DFT results

an adlayer of MoCp on Mo(111) (slab cell with a surface area of 1.2 nm²) was studied in rev-vdW-DF2 (remark: not checked against measurements), where its average formation energy per adsorbate with respect to solid Mo, CH₄ gas and H₂ gas, 0.8 adsorbates/nm² equals 3.32 eV, its average formation energy per adsorbate with respect to solid Mo, CH₄ gas and H₂ gas, 1.7 adsorbates/nm² equals 3.40 eV, its average formation energy per adsorbate with respect to solid Mo, CH₄ gas and H₂ gas, 2.5 adsorbates/nm² equals 3.54 eV and its average formation energy per adsorbate with respect to solid Mo, CH₄ gas and H₂ gas, 3.3 adsorbates/nm² equals 3.57 eV.

the C54 TiSi2(001) / 11.9 N atoms per nm² / C54 TiSi2(001) junction (listed from the bottom up, close-packed rows parallel, with a the shortest axis and c the longest) was studied in r²SCAN (remark: this method missed its lab check; an idealized interface; the parted faces rebuild), where its smallest work of separation among the possible fracture planes equals 1.59 J/m^2.